{"formula": "V8GaC4", "sg": "No. 12", "case": "neutral carbon vacancy defect (Va_{C}), C-rich", "xc": "r²SCAN", "E_form [eV]": 2.33}
{"formula": "1T'-TaTe2", "case": "orbitals: Ta Te", "xc": "r2SCAN+D4", "Ta-s character of the states at the Fermi energy in an isolated layer [%]": 1, "Ta d contribution to the monolayer DOS at the Fermi level [%]": 61, "Te-s character of the states at the Fermi energy in an isolated layer [%]": 0.00, "Te p contribution to the monolayer DOS at the Fermi level [%]": 36}
{"formula": "dittmarite-type KMnPO4·H2O", "xc": "r2SCAN+U", "maximum local moment m_max [μ_B]": 4.21, "Js [T]": 0.00, "min(E_non-FM) − EFM [meV per magnetic atom]": -9}
{"formula": "AuTi5N4", "sg": "No. 166", "case": "compare: mixture", "xc": "LDA", "DFT-LDA bandgap Eg [eV]": 0.00}
{"formula": "Mg17Al11Pb", "sg": "No. 8", "xc": "r²SCAN", "formation enthalpy [eV/atom]": 0.00}
{"formula": "Ca16Al24Cr3SbO64", "sg": "No. 82", "xc": "r²SCAN", "V/N [Å3/atom]": 14.9}
{"formula": "TaVW", "sg": "No. 129", "case": "(2 1 0)-oriented surface", "xc": "r²SCAN", "γ_surf [J m-2]": 3.08}
{"formula": "GdCoSn2", "sg": "No. 63", "xc": "r²SCAN", "net magnetization [Bohr magnetons per atom]": 0.00}